Simulation summary

## intermetallic Pt2CuAl3 in #164
DFT (PBEsol) results
compression modulus: 174 GPa

## hafnium indium nitride (Hf3InN4) in #221
MACE-MPA-0 (machine-learned potential) results
compression modulus: 264 GPa

## Ta5ZrC3 in P3m1
MACE-MPA-0 (machine-learned potential) results
remark: doubtful: the cell is unstable against strain in DFT
compression modulus: 245 GPa

## ordered Mg0.2Cd0.8Se in #160
HISS results
compression modulus: 54 GPa

## magnesium cadmium zinc sulfide (Mg2CdZn3S6) in #156
DFT (PBEsol) results
compression modulus: 67 GPa

## intermetallic Ca2AuGa in #225
hybrid DFT (HSE06) results
compression modulus: 44 GPa

## hafnium tantalum iridium oxide (Hf2TaIrO8) in #35
DFT (PBEsol) results
compression modulus: 247 GPa

## intermetallic Ta4CuIrAl4 in #38
DFT (PBEsol) results
compression modulus: 180 GPa

## NbS3SeW in #156
HSE06+D3(BJ) results
compression modulus: 72 GPa

## strontium cadmium oxide (SrCd2O3) in #71
MACE-MPA-0 (machine-learned potential) results
compression modulus: 88 GPa

## AlCu2InS3Se in #1
DFT (PBEsol) results
compression modulus: 79 GPa

## MgBe2ZnS4 in P-42m
DFT (PBEsol) results
compression modulus: 80 GPa

## scandium vanadium boride (ScVB4) in #191
DFT (PBEsol) results
compression modulus: 244 GPa

## silver bismuth fluoride (AgBiF4) in #123
DFT (r2SCAN) results
compression modulus: 82 GPa

## silver gold oxide (Ag5AuO4) in #12
SevenNet-l3i5 (machine-learned potential) results
remark: doubtful: it relaxed to a cell whose proportions differ from the given one's by over 8%
compression modulus: 35 GPa

## B7NSb6 in #146
DFT (PBEsol) results
compression modulus: 120 GPa